At the HSE level, the Si atom jump along Si(0)–Si(2+)–O (entry 7, d(Si–Si) = 2.40 Å, θ(Si–O–Si) = 136°) in Si(001)/SiO2 interface model A shows a formation energy E_f relative to the atom in bulk crystalline Si of 3.24 eV, a total-energy change for the migration step of -0.330 eV and a migration barrier Em of 0.83 eV.

At the HSE level, S hopping along Si⁰-Si²⁺-O at a Si(001)/SiO2 interface, model B (entry 45: Si-Si 2.33 Å, Si-O-Si 149°) shows a formation energy E_f relative to the atom in bulk crystalline Si of -0.75 eV, a total-energy change for the migration step of 2.46 eV and a migration barrier Em of 2.70 eV.

According to HSE, diffusion of antimony via Si⁰–Si²⁺–O in Si(001)/SiO2 interface model B (entry 30, d(Si–Si) = 2.37 Å, ∠Si–O–Si = 143°) has a formation energy E_f relative to the atom in bulk crystalline Si of 2.66 eV.

At the HSE level, B hopping along Si³⁺-O-Ge(for Si⁴⁺) at a Si(110)/SiO2 interface, model E (across 2: Si-O-Si 121°) shows a formation energy E_f relative to the atom in bulk crystalline Si of 2.56 eV and a total-energy change for the migration step of -0.920 eV.

At the r2SCAN (VASP, on a learned potential's structure, mesh: 4, spin orbit: False) level, one sulfur atom moving along the Ge-Si¹⁺-O linkage (Si⁰ replaced by Ge) at the interface between Si(110) and SiO2 (model C, entry 45, 2.39 Å Si-Si bond, 141° Si-O-Si angle) shows a formation energy E_f relative to the atom in bulk crystalline Si of -0.43 eV.

At the HSE level, F hopping along Si³⁺-O-Si³⁺ at a Si(110)/SiO2 interface, model D (across 13: Si-O-Si 137°) shows a formation energy E_f relative to the atom in bulk crystalline Si of -2.17 eV, a total-energy change for the migration step of 0.280 eV and a migration barrier Em of 2.98 eV.

At the HSE06 (VASP, on relaxed structures, repeats: 2x1x1, spin orbit: False) level, the As hop at a rough Si(001)–SiO2 boundary (path Si²⁺-O-Si⁴⁺, across 15, θ(Si-O-Si) = 142°) shows a formation energy E_f relative to the atom in bulk crystalline Si of 1.67 eV.

At the HSE level, As hopping along O-Si⁴⁺-S(for O) at a Si(110)/SiO2 interface, model B (around 20: Si-O-Si 138° and 142°) at -5.0% strain (remark: the structure didn't stay intact) shows a formation energy E_f relative to the atom in bulk crystalline Si of 3.13 eV.

At the HSE06 (VASP, on relaxed structures, arrangements: 3) level, B hopping along Si⁰-Si¹⁺-O at a Si(001)/SiO2 interface, model A (entry 29: Si-Si 2.37 Å, Si-O-Si 141°) at -1.2% strain shows a formation energy E_f relative to the atom in bulk crystalline Si of 2.70 eV.

At the PET-MAD (a learned potential) level, Pt migration along Si²⁺–O–Si⁴⁺ at the Si(110)/SiO2 interface under +0.5% strain (model D, across 30, ∠Si–O–Si = 163°) shows a formation energy E_f relative to the atom in bulk crystalline Si of 2.91 eV and a migration barrier Em of 0.51 eV.

At the HSE06 (CP2K, on relaxed structures, arrangements: 3) level, P hopping along Si³⁺-O-Si³⁺ at a Si(001)/SiO2 interface, model B (across 6: Si-O-Si 137°) shows a formation energy E_f relative to the atom in bulk crystalline Si of 3.82 eV.

At the HSE06 (VASP, on relaxed structures, hybrid on mesh: True) level, Ga hopping along Si⁰-Si²⁺-O at a Si(001)/SiO2 interface, model A (entry 57: Si-Si 2.32 Å, Si-O-Si 148°) shows a formation energy E_f relative to the atom in bulk crystalline Si of 2.99 eV.